Computed values

optB88-vdW on rev-vdW-DF2 geometries gives an ordered monolayer of the phosphonic acid C11H26NO3P (R-PO(OH)2 → RPO3H* + H*, R = 11-aminoundecyl, H* on a surface anion) on clean rutile TiO₂(110) (3.49 molecules per square nanometre, with 2 in the computational cell) (remark: this kind of calculation missed its lab check; sensitive to the slab's thickness; such changes were mostly too negative; protons moved, so the layer isn't quite the equation's product) a change in work function on coating (the step in the vacuum level, with no band bending) of -2.30 eV. ωB97M-V/SMD//B3LYP-D4 with 12 explicit outer waters and a learned potential's vibrations gives the aqueous conversion of [Ru(NH3)4(H2O)2]⁴⁺ (octahedral, triplet) to [Ru(NH3)4(H2O)3]⁴⁺ (capped trigonal prismatic, singlet) (balanced by liquid water) (remark: not checked against measurements; unsure by about 10 kJ/mol; a species often fell apart among outer waters) a standard Gibbs energy change at 25 °C of 9.0 kJ/mol. DD-r2SCAN predicts that Re_Mg in MgO (spin-polarized, total moment 2 μB at charge state +1 and 1 μB at charge state 0) (remark: the carrier changes its orbital on the way; such barriers missed their lab check, and real ones can be far lower) has a Marcus capture barrier (electron capture at charge +1) of 0.48 eV. HSE06 on r2SCAN+rVV10 geometries predicts that 2H-MoTe2 (P63/mmc) with V on 12.5% of the Mo sites (1.6×10²¹ cm⁻³) (bulk layered crystal, periodic array of neutral dopants, at the undoped r2SCAN+rVV10 lattice, no spin-orbit coupling) (remark: not checked against measurements; the valence band edge is ill-defined) has a shift on doping of the lowest level into which the valence band edge splits (minority spin) of -0.405 eV, a spectral weight of the lowest level into which the valence band edge splits (minority spin) of 33 %, a shift on doping of the second-lowest level into which the valence band edge splits (minority spin) of 0.316 eV and a spectral weight of the second-lowest level into which the valence band edge splits (minority spin) of 61 %. r²SCAN predicts that an O atom (bonded to 3 In and 1 Ga at 1.89 to 2.29 Å) in a-InGaZnO (In:Ga:Zn = 3:1:1) (no defects, quench #6) (remark: such values missed their lab check; a learned potential made the glass; the sign means little, as η is near 1) has a quadrupole coupling C_Q of ¹⁷O of -2.27 MHz and a field-gradient asymmetry η of 0.96. r²SCAN predicts that HfO₂ (Pca2₁) doped with Ce at 12.5% of the cation sublattice (in-plane lattice fixed to the polar phase's (001) plane at +2% biaxial strain, most stable orientation of this phase, one Hf₂₈Ce₄O₆₄ special quasirandom structure) (remark: not checked against measurements) has a shortest edge of the pseudocubic cell of 5.030 Å, a middle edge of the pseudocubic cell of 5.187 Å and a longest edge of the pseudocubic cell of 5.395 Å. r2SCAN+rVV10 predicts that the band of the antisymmetric N-H stretch of weakly hydrogen-bonded NH2 bonded to Si (one mode per cell) at the reacting site after the step N-H* + Hf(NMe2)4 → N-Hf(NMe2)3* + HNMe2 on a-Si₃N₄ surface (4.3 NH₂ nm⁻², 4.3 NH nm⁻²) (A_cell = 1.2 nm²) (remark: such values missed their lab check in r2SCAN+rVV10; one small patch, and a learned potential made the glass; the product may have lower forms) has a harmonic wavenumber of 3554 cm-1 and a harmonic wavenumber with D in place of H of 2618 cm-1. RPBE-D3//r2SCAN+rVV10 predicts that MoF₆/wz-ZnO(101̄0), hydroxylated (terminal OH: 3.0 nm⁻², bridging OH: 3.0 nm⁻², H₂O: 3.0 nm⁻²) (coverage 0.75 per nm², reacted: MoOF6 (with O from the surface, on Zn)) (remark: not checked against measurements; other products may be lower) has a reactive adsorption energy from the gas (negative if exothermic) of -1.55 eV. PBEsol on rescaled r2SCAN geometries predicts that a freestanding (0001) thin film (t = 4.02 nm) of Re (P6₃/mmc) (number of atomic layers N = 18) (remark: a lower magnetic state may have been missed) has a density of states at the Fermi level of 0.699 states/(eV atom). HSE06-D3(BJ) on r2SCAN+rVV10 geometries gives a bilayer of GaSe-type GaInS2 (S-In-Ga-S from the bottom) on ZrS2 in AbC BccB stacking (stacking listed bottom to top, anions in uppercase, layers strained to a common in-plane lattice constant) (remark: not checked against measurements) an electrostatic potential step (vacuum above minus below) of 424.8 mV. r²SCAN gives an O atom (bonded to 3 In and 1 Ga; 3.29 Å from the defect) at interstitial H (charge +1; as a hydroxyl; nearest metals In at 2.5 Å, In at 2.6 Å, Ga at 2.9 Å, In at 3.2 Å and In at 3.5 Å) in reduced-density amorphous InGaZnO₄ (ρ = 5.53 g cm⁻³) (remark: not checked against measurements; a learned potential made the glass; without the cell's charged background, about 0.2 eV higher per unit of positive charge; with the core hole its sign may differ) an initial-state O 1s binding-energy shift (relative to its element's mean in the defect-free film) of -0.14 eV and an initial-state O 1s binding-energy shift (relative to the same atom without the defect) of 0.03 eV. harmonic transition-state theory on RPBE//rev-vdW-DF2 gives the reaction SiI2* → SiI* + I* on Si-terminated hexagonal MoSi2(10-11) (remark: the surface itself rearranges) a log10 of the forward rate constant in s⁻¹ (200 °C) of 11.9, a log10 of the forward rate constant in s⁻¹ (300 °C) of 12.0, a log10 of the forward rate constant in s⁻¹ (400 °C) of 12.0 and a log10 of the backward rate constant in s⁻¹ (300 °C, per site at unit coverages) of 6.7.